formula; symmetry; case; functional; remark; result
ordered Sn0.375Si0.625; R3m; -; HSE06 hybrid DFT; -; density of states within about 0.2 eV of the Fermi energy 0.114 states/eV per atom
Sc3As2S; Immm; biaxial ε∥ = -3%, (100) plane; GGA-PBEsol; doubtful: the average over energy may be far from the value at the Fermi level itself, and can even change the other way; density of states within about 0.2 eV of the Fermi energy 0.287 states/eV per atom
MoTiSe2Te2; P2/m; with the lattice vectors of HfTiSe2Te2; r²SCAN+rVV10; -; "density of states within about 0.2 eV of the Fermi energy 0.356 states/eV per atom; degree of spin polarisation around EF 67.22 %; maximum local spin moment 1.970 Bohr magnetons"
Y2PtZn; Amm2; -; LDA (VWN); -; "density of states within about 0.2 eV of the Fermi energy 0.816 states/eV per atom; Fermi-surface average of vF 3.099 10⁵ m/s"
TaSi; Pnma; uniaxial ε_[001] = +1%, ε⊥ = 0; LDA (VWN); -; density of states within about 0.2 eV of the Fermi energy 0.541 states/eV per atom
Ti2Sn; I4/mmm; +3.6% shear, axes [001] and [100]; DFT-LDA; -; "density of states within about 0.2 eV of the Fermi energy 1.006 states/eV per atom; Fermi-surface average of vF 1.950 10⁵ m/s; E_strain 6.905 meV atom⁻¹; shear stress 3.566 GPa"
TaNbV3; Cm; pressure: 3 GPa; HSE12s; -; density of states within about 0.2 eV of the Fermi energy 0.981 states/eV per atom
CaNi2Cd; R-3m; -; GGA-PBEsol; -; "density of states within about 0.2 eV of the Fermi energy 0.530 states/eV per atom; Fermi-surface average of vF 4.977 10⁵ m/s; polycrystalline shear modulus in the Voigt-Reuss-Hill approximation 26.94 GPa; isotropic Young's modulus in the Voigt–Reuss–Hill (VRH) scheme 70.65 GPa; elastic stiffness constant C11 156.9 GPa; elastic stiffness constant C12 88.96 GPa"
LaZr2Ir2; I4/mmm; -; MS2; -; density of states within about 0.2 eV of the Fermi energy 0.748 states/eV per atom
LaTiPt2Zn; I-4m2; -; DFT-LDA; -; density of states within about 0.2 eV of the Fermi energy 1.055 states/eV per atom
GaAg3; P-6m2; with the lattice vectors of AuAg3; rSCAN; -; density of states within about 0.2 eV of the Fermi energy 0.232 states/eV per atom
Au5Ni; P4/mmm; -; DFT-LDA; -; density of states within about 0.2 eV of the Fermi energy 0.432 states/eV per atom
CaTaP2; R-3m; -; MS0; -; "density of states within about 0.2 eV of the Fermi energy 0.496 states/eV per atom; Fermi-surface average of vF 4.522 10⁵ m/s"
Mo2SeTe3; Pm; -; DFT-LDA; -; density of states within about 0.2 eV of the Fermi energy 0.372 states/eV per atom
TiAlSe; P4/nmm; on the lattice of ZrAlSe; r2SCAN meta-GGA; -; density of states within about 0.2 eV of the Fermi energy 0.672 states/eV per atom
TaRh3; P63/mmc; -; DFT-LDA; -; density of states within about 0.2 eV of the Fermi energy 0.606 states/eV per atom